Calculated properties

PET-OMAD-S (machine-learned potential) predicts that Hf2NbO6 (P-3m1) (+1.5% uniaxial strain along [1-100]) has an energy difference ΔE with respect to the unstrained lattice of 1.738 meV per atom and a stress along the uniaxial loading direction (positive for tension) of 3.514 GPa.